Simulation summary

Calculations on an isolated slab with 6 metal-atom layers built from bulk ferroelectric Pca21 ZrO₂ in the (001) orientation (polar axis c, at +1.5% biaxial strain, bare, faces named by its polarization as cut) with LDA on r2SCAN+rVV10 geometries (remark: not checked against measurements) yield an energy of the equally strained crystal that it was cut from relative to the bulk monoclinic (P21/c) phase without strain of 87.1 meV per cation.